We ran PBEsol ΔSCF on r2SCAN+rVV10 geometries on a C atom (in C2H5Zn; bonded to 3 H and C) of reacted ZnEt2 (split into C2H5Zn (on As) and C2H5 (on Ga)) on bare (110) face of GaAs (surface coverage 0.74 nm⁻²) (remark: not checked against measurements; other products may be lower) and found that its core-level C 1s binding-energy shift (relative to C bonded to 3 H and C in gaseous ZnEt2) is -1.10 eV.
We ran PBEsol ΔSCF on r2SCAN+rVV10 geometries on a Cl atom (bonded to P; one of 3 alike) of intact adsorbed PCl3 on bare Si(100), with buckled dimers (p(2×2)) (coverage 0.85 per nm²) (remark: its lab check passed, but had no case like this; at best metastable, as a reacted form is lower; less sure, as electrons probably drifted into a level that the hole pulls down) and found that its BE(Cl 2p3/2) relative to E$_{vac}$ of the surface prior to adsorption (single-line experimental calibration) is 205.04 eV.
We ran r2SCAN+rVV10 on one Pd atom on free-standing monolayer 1H-MoS2 with a 21.8° tilt boundary of pentagons and heptagons, with Mo-Mo bonds (remark: this method missed its lab check) and found that its E$_{sheet}$ + E$_{free}$ atom − E$_{sheet}$+atom at the most stable site is 4.00 eV, its transition-state energy for penetration relative to the free atom is -1.87 eV, its formation energy at the most stable site, referenced to bulk Pd is 0.43 eV, its energy change on moving one Pd atom from the bulk to the transition state for crossing the sheet is 2.57 eV, its lowest-energy-site energy with respect to an adatom on the pristine monolayer is -1.35 eV and its energy relative to an adatom on the pristine sheet at the transition state for passing through is 0.78 eV.
When cleavage of the Si–O bond in Si(CH$_{3}$)(OH)$_{2}$-OSiH$_{3}$, a molecular model of low-k organosilicate glass, by aqueous HF + H$_{3}$O⁺ (3 more waters included explicitly, 1 mol dm⁻³ etchant with its components already associated, proceeds associatively) is calculated with PBE0-D3(BJ)/SMD//B3LYP-D4 (remark: this method missed its lab check), the activation free energy at 25 °C (largest rise from the reactants or any earlier minimum) is 65.0 kJ mol⁻¹ and the base-10 logarithm of the per-bond Eyring rate in s⁻¹ at 25 °C and a pre-associated etchant concentration of 1 mol L⁻¹ is 1.4.
When an isolated pair of neutral Ti and Zr atoms (lowest electronic state found, the interaction energy over the bare nuclei's repulsion) is calculated with scalar-relativistic r2SCAN (remark: not checked against measurements), the φ(r = 0.25 Å) is 0.182, the φ(r = 0.3 Å) is 0.145, the φ(r = 0.35 Å) is 0.115, the φ(r = 0.4 Å) is 0.0906, the φ(r = 0.45 Å) is 0.0728 and the φ(r = 0.5 Å) is 0.0596.
We ran r2SCAN + Boltzmann transport with a constant relaxation time on NiSiZr [Pnma] (relaxed using the r2SCAN functional, b the shortest axis and c the longest) (remark: this method missed its lab check on Hall coefficients for a constant mean free path) and found that its weak-field ordinary Hall coefficient at 295 K with the magnetic field along the a axis is -99.3 ×10⁻¹⁰ m³/C, its ordinary R$_{H}$ at 295 K (H ∥ b, low-field limit, negative if electron-like) is 20.4 ×10⁻¹⁰ m³/C, its low-field ordinary R$_{H}$ (295 K, H ∥ c) is 65.9 ×10⁻¹⁰ m³/C and its 295 K ordinary Hall coeff. (low field, avg. over directions, − for electrons, + for holes) is -4.34 ×10⁻¹⁰ m³/C.
When Ba-substituted perovskite SrTiO$_{3}$ (3 Ba on Sr sites per 4 formula units) (lowest arrangement found, (001) film at +2% biaxial strain, space group Pmm2, pseudocubic axes a ≤ b) is calculated with r2SCAN+rVV10 (remark: not checked against measurements; for one orientation of the dopants; omits the quantum motion that keeps real SrTiO3 non-polar; includes local shifts around the defects), the average polar shift of Ti in the a direction is 0.150 Å, the site-averaged Ti polar displacement δ$_{b}$ is 0.150 Å and the mean polar displacement Δ_Ti along c is 0.000 Å.
We ran rev-vdW-DF2//r2SCAN+rVV10 on the reaction O-H* + O-Ta(NMe2)4* → (O)2Ta(NMe2)3* + HNMe2 (later ligand exchange; following O-H* + Ta(NMe2)5 → O-Ta(NMe2)4* + HNMe2; the grafted Ta is bonded to two O of the surface) on amorphous InGaZnO$_{4}$ with 6.9 OH groups per square nanometer (surface supercell of 1.16 nm²) (remark: not checked against measurements; one patch of a glass that a learned potential made) and found that its energy of reaction to the separated products is 1.45 eV, its energy change of reaction up to the adsorbed products is 0.59 eV and its energy cost of desorbing the gaseous product from the surface is 0.86 eV.
When the gas-phase dissociative ionization e⁻ + CF2=CFCH=CH2 → CH2CHCFCF⁺ (rearranged) + F + 2 e⁻ (parent molecule: 1,1,2-trifluoro-1,3-butadiene) is calculated with B2GP-PLYP-D3(BJ)//ωB97X-D3(BJ) (remark: this method's mean absolute error is over its lab check's limit), the thermodynamic threshold energy at 0 K is 12.38 eV.
When the gas-phase reaction Zr(NEt2)(OMe)3 → Zr(NHEt)(OMe)3 + C2H4 is calculated with ωB97M(2)//PBE0-D3(BJ) (remark: not checked against measurements), the reaction enthalpy at 298 K is 81.8 kJ mol⁻¹.
We ran HSE on W_Mo+V_Te defect complex in free-standing 2H-MoTe$_{2}$ single layer (remark: the carrier is lower when delocalised; such values missed their lab check) and found that its (+1/0) charge transition level above the VBM is -0.27 eV, its (+1/0) charge transition level below the CBM is 1.84 eV and its (+1/0) charge transition level relative to the vacuum level is -5.48 eV.
When Rh(CH$_{2}$CHCH$_{2}$)(ads) → Rh(CH$_{2}$CCH$_{2}$)(ads) + H(ads) on Si-terminated RhSi(011) (MnP type, axes b < a < c) is calculated with rev-vdW-DF2 (remark: the barrier may be too low, as DFT didn't follow the whole path), the d(C–H) at the transition state for the bond being cleaved is 1.62 Å, the modulus of the imaginary harmonic frequency of the transition structure on a rigid slab is 678 cm-1, the q$_{Bader}$(ads) at the TS is -0.41 e and the ΔE$_{ZPE}$‡ for the forward reaction is -0.18 eV.
We ran r²SCAN on an O vacancy with added 2 H near the interface of amorphous SiO$_{2}$ on amorphous InGaZnO$_{4}$ (model 2) (1.3 Å from interface 2 on the amorphous InGaZnO$_{4}$ side) (remark: one site in one model; a lower structure may be missing; not checked against measurements) and found that its E$_{b}$ relative to 2 free H atoms (positive if bound), at fixed charge q = +2 is 5.75 eV and its E$_{b}$ relative to 2 free H atoms (positive if bound), E$_{F}$ at the CBM of a-InGaZnO$_{4}$ is 5.75 eV.
When an H atom (neighbours Zn at 1.74 Å (which has 4 O), Zn at 1.76 Å (4 O); nearest O at 2.28 and 2.42 Å) with the most spin in its sphere at interstitial H (charge 0; as H on metal; nearest metals Zn at 1.7 Å, Zn at 1.8 Å, Ga at 2.9 Å, Ga at 3.0 Å and In at 3.1 Å) in amorphous oxide with a metal composition of In:Ga:Zn = 1:4:1 is calculated with LAK on r2SCAN geometries (remark: a learned potential made the glass; the structure isn't a minimum in HSE06; this form is never the stable one in HSE06), the s-orbital spin population in the atom's PAW sphere is 0.196 electrons.
We ran RPBE//r2SCAN+rVV10 on the ligand transfer O* + NbF5 → O-NbF4* + F*, which hands F to a top Cu atom (originally bonded to 1 O) on Cu$_{2}$O (111) surface, no adsorbates (cell area 1.24 nm²) (remark: not checked against measurements) and found that its ΔE from the separated reactants to the product is 0.09 eV.
When an Al atom (bonded to 4 O at 1.74 to 1.79 Å; 4.9 Å into the amorphous Al2O3 from the interface) in a stack of Al$_{2}$O$_{3}$ layer on the (001) surface of germanium is calculated with HSE (remark: one small model of the interface), the q$_{IAO}$(Al) in the ground state is 1.39 e.
We ran r2SCAN+rVV10 on r2SCAN geometries on one impact of a neutral 25 eV Ar atom on clean (-111) surface of monoclinic HfO$_{2}$ (incident along the normal, on a line that passes 0.83 Å from O 1.0 Å below the top and 1.46 Å from Hf 1.5 Å below the top, slab at 0 K, at the moment of the greatest force on the projectile) (remark: not checked against measurements; one trajectory, not a mean) and found that its relative potential energy (reference: substrate at rest, projectile far from the surface) is 13.90 eV.
When the reaction [C2H3O2]* + Ru(dmpd)2 → dmpd* + [C2H3O2]Ru(dmpd) (Ru(dmpd)2 = bis(2,4-dimethylpentadienyl)ruthenium) at a full inhibitor layer of acetic acid (bound by AcOH + OH* → C2H3O2* + H2O; 0.7 per nm²) on SiOCH model surface of methylated a-SiO$_{2}$ (2.8 Si-CH$_{3}$/nm², 1.4 OH/nm²) (A = 1.45 nm², P = 10 Pa) is calculated with transition-state theory on optB88-vdW//r2SCAN+rVV10 (remark: not checked against measurements; a higher saddle may lie on the way; a spectator ligand has slipped on or left its metal; from a constrained structure, not a true saddle; one patch of a glass that a learned potential made; the by-product is still bonded; the slab may have a lower form; with estimated vibrations), the log₁₀ of the net reaction rate per surface site (s⁻¹) at 150 °C, side reactions ignored is -33.7, the log₁₀ of the net reaction rate per surface site (s⁻¹) at 250 °C, side reactions ignored is -27.4 and the log₁₀ of the net reaction rate per surface site (s⁻¹) at 350 °C, side reactions ignored is -23.1.
We ran HSE06 on r2SCAN+rVV10 geometries on polar orthorhombic (Pca21) HfO2 with Al on 3.12% of the cation sites and Ta on 3.12% of the cation sites (stress-free, one quasi-random Hf30AlTaO64 cell, uniform polarization reversal with oxygen crossing the cation planes, through Pbcm) (remark: not checked against measurements) and found that its energy barrier for polarization reversal is 193.9 meV per formula unit.
We ran r2SCAN ΔSCF on an O atom (neighbours In at 2.14 Å (which has 6 O), In at 2.15 Å (4 O), In at 2.22 Å (6 O); 2.65 Å from the defect) at interstitial H (charge -1; as H on metal; nearest metals Zn at 1.7 Å, In at 1.8 Å, Zn at 3.0 Å, In at 3.2 Å and In at 3.3 Å) in amorphous In-Zn oxide (In:Zn = 2:1) (remark: not checked against measurements; a learned potential made the glass; usually not the lowest form at this charge; without the cell's charged background, about 0.2 eV higher per unit of positive charge) and found that its oxygen 1s core-level binding energy minus its mean value in the film without defects is 0.03 eV.
When a Zn atom (bonded to 4 O at 1.90 to 2.03 Å) in amorphous oxide with a metal composition of In:Ga:Zn = 3:1:2 (pristine, quenched model 1) is calculated with r2SCAN with semicore states (remark: such values missed their lab check; a learned potential made the glass), the QCC C_Q for Zn-67 is 36.5 MHz.
We ran r²SCAN on Cu self-diffusion along the Σ5 (210)[001] symmetric tilt boundary in fcc Cu (remark: this method missed its lab check) and found that its E$_{m}$(V_Cu) along [001] is 0.32 eV, its E$_{m}$(V_Cu) along [1-20] is 0.35 eV, its E$_{m}$ of the Cu self-interstitial along [001] is 0.51 eV and its E$_{m}$ of the Cu self-interstitial along [1-20] is 0.74 eV.
We ran HSE on oxygen vacancy (V_O) close to the interface between amorphous Al$_{2}$O$_{3}$ and amorphous InGa$_{3}$Zn$_{2}$O$_{8}$ (a-Al$_{2}$O$_{3}$ side, 0.4 Å from interface 2, local coordination 2 Al + 1 Ga + 1 In) (remark: one site in one model; one charge is only metastable; includes a wider rearrangement of the stack; not converged with the cell's size; a lower structure may be missing; this method missed its lab check; includes rebonding) and found that its optical (vertical) transition level ε$_{opt}$(+1→+2) with respect to the valence band maximum of amorphous InGa$_{3}$Zn$_{2}$O$_{8}$ is 1.43 eV, its reorganization energy in the final charge state, q = +1 → +2 is 3.10 eV and its mass-weighted displacement ΔQ between charge states +2 and +1 is 22.3 amu^½ Å.
When the Ti-terminated C49 TiSi2(010) / 3.2 O atoms per nm² / Si2-terminated C49 TiSi2(010) junction (bottom layer named first, in-plane close-packed directions parallel) is calculated with r2SCAN + Landauer transport (remark: this method missed its lab check on sharp joins of pure metals; an idealized interface; may not be converged), the Sharvin-corrected specific resistance is 11.6 fΩ m², the average reflection probability R is 71.4 % and the area-normalised Landauer conductance, G/A is 0.06133 ×10¹⁵ S/m².